Computed values

NbSe₆Te₂W₃ [P3m1], S_Te (site 1 of 2), substitution level 1/8 | r²SCAN+rVV10 | cell length a 3.387 Å | lattice constant c 26.55 Å | mean distance between the dopant and its 3 nearest neighbours 2.409 Å | lattice volume change on a per-atom basis -0.784 %
Cu₂HgS₃SeSn [Cm] | r2SCAN | cell length a 7.996 Å | unit cell dimension b 8.003 Å | lattice constant c 6.807 Å